Computed values

r2SCAN+rVV10 run on amorphous SiO2 surface bearing 4.1 OH groups per nm², reaction O-H* + MoO2Cl2 → O-MoO2Cl* + HCl at a full inhibitor layer of trimethoxy(propyl)silane (bound by Si(nPr)(OMe)3 + H* → SiC5H13O2* + CH4O; 2.8 per nm²), in-plane cell area 1.45 nm² (remark: one patch of a glass that a learned potential made; the slab has a lower form) finished: Bader charge on the reacting O atom in the transition state = -1.44 e, Bader charge on the reacting H atom in the transition state = 0.49 e, Bader charge on the reacting Mo atom in the transition state = 2.60 e, Bader charge on the reacting Cl atom in the transition state = -0.53 e